Computed values

At the SevenNet-l3i5 (machine-learned potential) level, Rh21NiPt2 [Immm] shows a formation energy per atom of 0.01 eV/atom.

According to MACE-MPA-0 (machine-learned potential), pyrochlore O₇V₂Y₂ has a volume of 11.8 A^3/atom.